## TiTaNb (Fmm2)
r2SCAN meta-GGA results
mean net atomic charge of Ti from Bader analysis: 0.71 e
mean net atomic charge of Ta from Bader analysis: -0.44 e
mean net atomic charge of Nb from Bader analysis: -0.27 e

## BiNiIn2O6 (R3)
r²SCAN+U results
mean net atomic charge of Bi from Bader analysis: 2.14 e
mean net atomic charge of Ni from Bader analysis: 1.35 e
mean net atomic charge of In from Bader analysis: 1.94 e
mean net atomic charge of O from Bader analysis: -1.23 e

## orthorhombic IrAuB (No. 70)
r2SCAN meta-GGA results
mean net atomic charge of Ir from Bader analysis: -0.30 e
mean net atomic charge of Au from Bader analysis: 0.01 e
mean net atomic charge of B from Bader analysis: 0.29 e

## monoclinic CsTa(PO₄)₂ (No. 12)
r2SCAN meta-GGA results
mean net atomic charge of Cs from Bader analysis: 0.93 e
mean net atomic charge of Ta from Bader analysis: 3.17 e
mean net atomic charge of P from Bader analysis: 3.89 e
mean net atomic charge of O from Bader analysis: -1.49 e

## BiSiF7 (P21)
r2SCAN meta-GGA results
mean net atomic charge of Bi from Bader analysis: 2.38 e
mean net atomic charge of Si from Bader analysis: 3.42 e
mean net atomic charge of F from Bader analysis: -0.83 e

## Y8CSe3S4 (R-3m)
r2SCAN meta-GGA results
mean net atomic charge of Y from Bader analysis: 1.74 e
mean net atomic charge of C from Bader analysis: -2.47 e
mean net atomic charge of Se from Bader analysis: -1.57 e
mean net atomic charge of S from Bader analysis: -1.68 e

## hexagonal Hf₃Ta₂Ge₃ (No. 193)
r2SCAN meta-GGA results
mean net atomic charge of Hf from Bader analysis: 1.25 e
mean net atomic charge of Ta from Bader analysis: 0.59 e
mean net atomic charge of Ge from Bader analysis: -1.64 e

## orthorhombic Y₃Cu₅Al₆ (No. 59)
r2SCAN meta-GGA results
mean net atomic charge of Y from Bader analysis: 1.61 e
mean net atomic charge of Cu from Bader analysis: -1.80 e
mean net atomic charge of Al from Bader analysis: 0.70 e